First-principles data

We ran GGA-PBEsol on MnSe(10-10) (space group P63mc) (3.6 Å thin film) (remark: not the ground state) and found that its work function Φ is 4.22 eV.
We ran r2SCAN meta-GGA on IrMnCaGe2(1 0 0) (space group I-4m2) (4.0 Å thin film) and found that its work function Φ is 3.61 eV.
We ran GGA-PBEsol on LaBaTe2(10-10) (space group R-3m) (5.4 Å thin film) and found that its work function Φ is 2.99 eV.
We ran HSE06 hybrid DFT on Ga2NbTa2(1 0 0) (space group P4/mbm) (6.8 Å thin film) and found that its work function Φ is 4.27 eV.
When an atomically thin sheet of ReWS3Se (space group Cm) (2L) is calculated with HSE06+D3(BJ) (remark: doubtful), the work function Φ is 4.07 eV.
When the (0001) surface of Y2Pd6B (space group R-3m) (9.3 Å film) is calculated with HSE12s, the work function Φ is 4.36 eV.
When the (10-11) surface of Ta2C (space group P-31m) (10.1 Å film) is calculated with r2SCAN meta-GGA, the work function Φ is 3.24 eV.
When the (001) surface of Pt8Te (space group I4/mmm) (4.0 Å film) is calculated with mBEEF, the work function Φ is 5.53 eV.
We ran HSE06 hybrid DFT on N on the C site in a sheet of Nb2CSe2 (1 out of 9) (remark: doubtful: the cells may differ in a second way, such as a distortion that only some of them made, so their differences needn't come from the stated change) and found that its work function Φ is 5.08 eV.
When SnAuPd(1 1 0) (space group I4mm) (15.0 Å thin film) is calculated with HSE12s, the work function Φ is 4.70 eV.
We ran r2SCAN meta-GGA on Ag2Au2Mg3(10-11) (space group R-3m) (11.7 Å thin film) and found that its work function Φ is 3.69 eV.
We ran HISS on Al2CuTi(11-20) (space group R-3m) (7.1 Å thin film) and found that its work function Φ is 3.92 eV.
We ran EV93 on CuSrBaGe(11-20) (space group R3m) (10.8 Å thin film) and found that its work function Φ is 2.37 eV.
We ran GGA-PBEsol on Ni6Fe5Cr(1 0 0) (space group C2/m) (12.1 Å thin film) (remark: doubtful) and found that its work function Φ is 5.14 eV.
When a (110)-cut slab of Ag3Pt2 (~9 Å thick ({210} of the parent cubic lattice)) is calculated with rev-vdW-DF2, the work function Φ is 5.02 eV.
We ran r2SCAN+SOC on SnHgCa(10-10) (space group P63mc) (8.3 Å thin film) and found that its work function Φ is 4.09 eV.
When the (100) surface of AuSn4Sb2 (space group C2/m) (5.9 Å film) is calculated with r2SCAN meta-GGA, the work function Φ is 4.39 eV.
When the (100) surface of In2GaTe3 (space group I4/mmm) (8.6 Å film) is calculated with GGA-PBEsol, the work function Φ is 4.61 eV.
When ZnRh3La2(10-10) (space group P63/mmc) (4.8 Å thin film) is calculated with v2-sregTM, the work function Φ is 2.77 eV.
When the (001) surface of Sc3Hf4Zr4 (space group Immm) (17.4 Å film) is calculated with HSE06 hybrid DFT, the work function Φ is 3.36 eV.
When a (001)-cut slab of Pt2Fe3 (film thickness ~9 Å, {100}-oriented with respect to the parent cubic axes, Co in place of the outermost Fe) is calculated with vdW-DF-cx+SOC, the work function Φ is 4.89 eV.
We ran r2SCAN+SOC on MoW2Nb2Ta(0 1 0) (space group Amm2) (6.8 Å thin film) and found that its work function Φ is 4.75 eV.
We ran BLYP on Pt3Fe2(0 1 0) (space group Fdd2) (6.5 Å thin film) and found that its work function Φ is 4.14 eV.
We ran optB88-vdW on a (101)-cut slab of Ru3TaGe2 (around 11 Å in thickness, indices relative to the ordered structure's axes, outermost Ru exchanged for Ni) and found that its work function Φ is 5.04 eV.
We ran r2SCAN+rVV10+SOC on La2SrP(11-20) (space group R3m) (4.1 Å thin film) and found that its work function Φ is 2.48 eV.
We ran r2SCAN meta-GGA on Sc3Se2S2(1 1 0) (space group C2/m) (3.5 Å thin film) and found that its work function Φ is 4.18 eV.
We ran HSE06 hybrid DFT on PdBaP(11-20) (space group P63/mmc) (10.4 Å thin film) and found that its work function Φ is 3.15 eV.
We ran GGA-PBEsol on the (101) surface of Fe5Pt3Pd2 (space group P4/mmm) (10.6 Å film) and found that its work function Φ is 4.67 eV.
We ran DFT-LDA on Al6RhGe2(10-10) (space group P-62m) (5.8 Å thin film) and found that its work function Φ is 4.27 eV.
When the (11-20) surface of Ti4SiC2As (space group P-6m2) (4.6 Å film) is calculated with DFT-LDA, the work function Φ is 3.80 eV.
When In2Ni2Ca(0 1 0) (space group C2/m) (7.9 Å thin film) is calculated with HSE06 hybrid DFT, the work function Φ is 3.77 eV.
When Pt2Co5(0 0 1) (space group C2/m) (17.1 Å thin film) is calculated with GGA-PBEsol, the work function Φ is 4.71 eV.